[r2SCAN+D3(BJ)-ATM] Hf3TiS5Se3 (No. 8), Sb_Se defect (next to 2 Hf and 1 Ti), 1 out of 9 (remark: doubtful): substitution energy = 2.73 eV
[PET-OMat-S (machine-learned potential)] MgZn3O4 (Cmmm), Cd substituting for Zn (site 2 of 2), 1 in 12: substitution energy = 1.15 eV
[r2SCAN] CoPt2Ni9 (P4/mmm), Ag substituting for Pt, 1 in 8: substitution energy = 1.21 eV
[AM05] GeSi7 (No. 121), P_Si defect (site 2 of 3), 1 out of 28 (remark: doubtful: it includes the strain energy of another functional's geometry): substitution energy = 0.16 eV
[optB88-vdW] orthorhombic Pt3Si, Sn_Si defect, 1 out of 8 (remark: doubtful: it includes the strain energy of another functional's geometry): substitution energy = 1.57 eV
[TM] La3LuO6 (No. 6), S_O defect (site 1 of 6), 1 out of 18 (remark: doubtful: it includes the strain energy of another functional's geometry): substitution energy = 2.76 eV
[optB88-vdW] stannite Cu2HgSiTe4 (No. 121), Ag_Si defect, 1 out of 5: substitution energy = 0.49 eV
[PBEsol] Tl2Sn2S3 (No. 15), Ga_Sn defect, 1 out of 8: substitution energy = 0.91 eV
[PBEsol] chalcopyrite zinc germanium arsenide, Re_Zn defect, 1 out of 8: substitution energy = 2.64 eV
[PBEsol] half-Heusler ThRhSb, P_Sb defect, 1 out of 8: substitution energy = 0.37 eV
[r2SCAN] CoPtPdCu (No. 99), Fe_Cu defect, 1 out of 8: substitution energy = -0.28 eV
[optB88-vdW] YSi3 (No. 139), W_Y defect (17-fold site), 1 out of 8 (remark: doubtful: it includes the strain energy of another functional's geometry): substitution energy = 3.91 eV
[r2SCAN] full-Heusler FeCo2Ga, Ir_Ga defect, 1 out of 8: substitution energy = 0.61 eV
[r2SCAN+D3(BJ)] Hf5BN4 (No. 87), C_N defect, 1 out of 12: substitution energy = 1.42 eV
[r2SCAN] Ag4Cu3Al (No. 160), Pd_Ag defect (site 1 of 4), 1 out of 16: substitution energy = -0.51 eV
[PBEsol] Ba2MgAu6Al (No. 166), Eu_Ba defect, 1 out of 6: substitution energy = 0.43 eV